InAlS$_{2}$, two-dimensional (2D) nanosheet; PBEsol; lattice constant a: 3.679 Å; mean distance to the nearest neighbour: 2.418 Å; height between the outermost atoms: 4.957 Å; mean distance from Al to its 4 nearest neighbours: 2.429 Å
Ni (space group Fm-3m), (111) surface, 4.1 Å film; PBE; magnetic moment: 0.70 μB/atom
CSi$_{3}$ (space group P3m1), (11$\bar{2}$0) facet, 6.8 Å thick; Tersoff (force field); surface energy: 0.91 J/m2
Sn3Ge6Se4S2Te3 (space group Cm); PET-OMAD-S (machine-learned potential); shear modulus (Hill average): 21.40 GPa; Young's modulus (Hill average): 54.47 GPa; highest zone-centre vibration of the computed cell: 213.6 cm⁻¹; energy of mixing from SnGe2Se2Te and SnGe2S2Te in the P3m1 structure: 1.221 meV/atom; Poisson's ratio (Hill average): 0.273; longitudinal speed of sound in a polycrystal: 3.404 km/s
MnFeTe$_{2}$ (space group P$\bar{3}$m1), (10$\bar{1}$0) facet, 14.1 Å thick; LDA; density of states within about 0.2 eV of the Fermi level: 0.813 states/eV per atom; spin polarisation near the Fermi level: -9.24 %; largest spin moment on one atom: 3.404 μB
Cs2AgCuO2 (space group C2/m); revPBE; electron effective mass: 1.08 m_e
antifluorite Li$_{2}$S, (110) facet, 8.1 Å thick; HSE06; electron affinity: 1.57 eV
Nb$_{5}$VN$_{3}$ (space group Cm), (010) facet, 13.7 Å thick; PBE; mean distance to the nearest neighbour: 2.077 Å; distance between the film's outermost nuclei: 12.07 Å; shortest distance between two atoms: 1.988 Å